Simulation summary

With PBEsol+D3(BJ), we obtain for In$_{3}$Au$_{2}$Sb$_{3}$P$_{2}$ in C2/m, monoclinic (remark: doubtful: it includes the strain energy of another functional's geometry) an energy of mixing from In3Au2Sb5 and In3Au2P5 in the C2/m structure of -10.69 meV/atom.